LAK gives Ga substituting for W in WO3 (P4/nmm) (1 in 8) (remark: doubtful: it includes the strain energy of another functional's geometry) a substitution energy of 8.23 eV.
PET-OMat-S (machine-learned potential) gives Be at a substitutional site in α-Sn (1 in 32) a substitution energy of 0.78 eV.
hybrid DFT (HSE06) gives an Au dopant on a Pb site in Cs2PbCrCl6 (I4/m) (1 in 4) (remark: doubtful: it includes the strain energy of another functional's geometry) a substitution energy of 1.84 eV.
hybrid DFT (HSE06) predicts that an Au dopant on a Mg site in Mg2Pt9Ag (P4/mmm) (1 in 8) has a substitution energy of 2.91 eV.
DFT (PBEsol) gives a Co dopant on a Zn site in SrAu2ZnSn (I-4m2) (1 in 5) a substitution energy of 1.27 eV.
PET-OMat-S (machine-learned potential) gives a P dopant on a Ge site (site 2 of 6) in PbSi5Ge6 (P3m1) (1 in 18) a substitution energy of -0.33 eV.
DFT (PBEsol) predicts that a Pt dopant on a Ni site in BaIrNiSi2 (I-4m2) (1 in 5) has a substitution energy of -0.77 eV.
DFT (PBEsol) gives a Li dopant on a Cd site in Sr2PbO4-type Cd2SnO4 (1 in 8) a substitution energy of 0.15 eV.